Calculated properties

Crystal, Space group, System, Theory, Result
ordered In0.125Ga0.375Al0.5As, No. 6, "neutral arsenic vacancy (site 6 of 8), 64-atom cell", DFT-PBEsol, calculated widest gap in the density of states around EF 0.541 eV; calculated energy of the lowest unoccupied state relative to the highest occupied state 0.000 eV
ZnLaAsN(11-20), No. 186, 8.0 Å film, GAM, DOS within ~0.2 eV of EF 0.773 states/eV per atom
Sr2SbNO3, No. 63, -, hybrid DFT (HSE06), formation energy per atom -1.8 eV per atom
InHf3, No. 194, -, DFT (LDA), volume per atom 20 Å³ per atom